First-principles data

Formula & Space group & Functional & V/N [Å³ per atom] \\
\hline
MnLi$_2$S$_3$ & C2/m, no. 12 & r²SCAN & 16 \\